Calculated properties

| crystal | space group | system | method | remark | result |
|---|---|---|---|---|---|
| Ca₃LaY₃Te₈ | R3̄m | neutral Te antisite on the Ca site, 30-atom cell | r2SCAN meta-GGA | doubtful: the cell, or its vacuum, may be too small for this result | DOS within ~0.4 eV of E_F 0.247 states/eV per atom |
| Nb₉Mo₇ | Pm3̄m | Mo-site Pb (site 2 of 3), 1 in 14 | BEEF-vdW | - | DOS within ~0.4 eV of E_F 0.752 states/eV per atom |
| AuAg₂ | Fddd | Au-site Cu, 1 in 8 | HSE06 hybrid DFT | - | DOS within ~0.4 eV of E_F 0.242 states/eV per atom |
| CaPt₂GeSi | P4/nmm | neutral Pt antisite on the Si site, 30-atom cell | WC | - | DOS within ~0.4 eV of E_F 0.475 states/eV per atom |
| IrB₃ | P6₃/mmc | neutral B vacancy (4-fold site), 32-atom cell | HSE06 hybrid DFT | - | DOS within ~0.4 eV of E_F 0.328 states/eV per atom |
| SrNiCu₂Ga₄ | R3̄m | Ni-site Pd, 1 in 4 | HSE06 hybrid DFT | - | DOS within ~0.4 eV of E_F 0.281 states/eV per atom |
| La₃Pt₇Ag₂ | C2/m | - | DFT (PBEsol) | - | DOS within ~0.4 eV of E_F 0.561 states/eV per atom |
| Pt₃AuSb₈ | R3̄ | Sb-site Sn (next to 1 Au, 2 Pt and 1 Sb), 1 in 16 | OFR2 | - | DOS within ~0.4 eV of E_F 0.265 states/eV per atom |
| Cu8In3Sn | P3m1 | - | r2SCAN+D3(BJ)-ATM | - | DOS within ~0.4 eV of E_F 0.249 states/eV per atom |
| Mg₂Sc₆C | Fm3̄m | C-site N, 1 in 4 | HSE06 hybrid DFT | - | DOS within ~0.4 eV of E_F 0.653 states/eV per atom |
| Y₂₅Sb₅Se₁₉Cl | C2 | - | r2SCAN+SOC | - | DOS within ~0.4 eV of E_F 0.476 states/eV per atom |
| L10 AuCu | - | Cu-site W, 1 in 16 | BEEF-vdW | - | DOS within ~0.4 eV of E_F 0.382 states/eV per atom |
| MgZr₃C₂ | P6₃/mmc | neutral interstitial Ar atom, 36-atom cell | DFT (PBEsol) | - | DOS within ~0.4 eV of E_F 0.526 states/eV per atom |
| Zr₃SiC | Cmcm | Si-site As, 25% As | r2SCAN meta-GGA | - | DOS within ~0.4 eV of E_F 0.518 states/eV per atom |
| Mo₂Ru₅ | R3̄m | Ru-site Au (site 3 of 3), 20% Au | LAK | - | DOS within ~0.4 eV of E_F 0.894 states/eV per atom |
| Ba2Pd3As3 | Immm | neutral Ba vacancy (next to 6 As and 8 Pd), 32-atom cell | DFT (PBEsol) | - | DOS within ~0.4 eV of E_F 0.466 states/eV per atom |
| hexagonal close-packed Al | - | - | WC | - | DOS within ~0.4 eV of E_F 0.417 states/eV per atom |
| La2Ni4GeP3 | Cmm2 | Se substituting for P (site 3 of 3), 1 in 9 | DFT-LDA | - | DOS within ~0.4 eV of E_F 0.579 states/eV per atom |
| AgCuO₂ | P6₃/mmc | Cu-site Cd, 1 in 8 | r2SCAN meta-GGA | - | DOS within ~0.4 eV of E_F 0.260 states/eV per atom; spin polarisation near the Fermi level 17.80 %; total magnetization of the cell 14.63 Bohr magnetons; maximum local spin moment 0.973 Bohr magnetons |
| SnSi₇C₂Ge₆ | Imm2 | neutral Si vacancy (next to 2 C and 2 Ge), 32-atom cell | DFT (PBEsol) | - | DOS within ~0.4 eV of E_F 0.260 states/eV per atom |
| V4MoAl | P4/mmm | - | r2SCAN meta-GGA | doubtful: the average over energy may be far from the value at the Fermi level itself, and can even change the other way | DOS within ~0.4 eV of E_F 0.923 states/eV per atom |
| BaCaLa₂Rh | P2/m | Ca-site Sr, 1 in 6 | HSE06 hybrid DFT | - | DOS within ~0.4 eV of E_F 0.786 states/eV per atom |
| MgGa₃ | I4/mmm | Ga-site Li (site 1 of 2), 3.7% Li | DFT (PBEsol) | - | DOS within ~0.4 eV of E_F 0.366 states/eV per atom |
| HfPd₄In₃ | I4/mmm | neutral Pd vacancy, 32-atom cell | r2SCAN+SOC | - | DOS within ~0.4 eV of E_F 0.316 states/eV per atom |
| LaRuRhAs₂ | I4̄m2 | neutral Rh vacancy, 25-atom cell | DFT (PBEsol) | - | DOS within ~0.4 eV of E_F 0.552 states/eV per atom |
| HfNb₂P | Cmcm | Hf-site Mo, 1 in 6 | DFT (PBEsol) | - | DOS within ~0.4 eV of E_F 0.517 states/eV per atom |
| MgY2Pd3Al4 | P-4m2 | neutral Al vacancy (site 3 of 3), 30-atom cell | r2SCAN meta-GGA | - | DOS within ~0.4 eV of E_F 0.554 states/eV per atom |
| Y₃Sb₂S | P3̄m1 | Sb-site Pb, 1 in 8 | N12 | - | DOS within ~0.4 eV of E_F 0.342 states/eV per atom |
| MnMo₅Ru₂C₄N₄ | P3̄m1 | far pair | BLYP | - | DOS within ~0.4 eV of E_F 0.593 states/eV per atom |
| LiLaSn2 | Cmcm | Lu substituting for La, 12.5% Lu | r2SCAN meta-GGA | - | DOS within ~0.4 eV of E_F 0.281 states/eV per atom |
| La₂CuGa₄Al₃ | C222 | - | DFT-LDA | - | DOS within ~0.4 eV of E_F 0.298 states/eV per atom |
| La2Pd3AlSi4 | P-4m2 | - | HSE06 hybrid DFT | - | DOS within ~0.4 eV of E_F 0.265 states/eV per atom |